DFT results

r2SCAN gives B8O (Pm) a ratio of bulk to shear moduli (K/G) of 1.09, a longitudinal sound velocity of 13.7 km s⁻¹, a transverse acoustic velocity of 8.80 km s⁻¹, a Debye sound velocity v_D of 9.67 km s⁻¹, a T_Debye of 1479 K and a minimum lattice thermal conductivity of 4.6 W/(m K).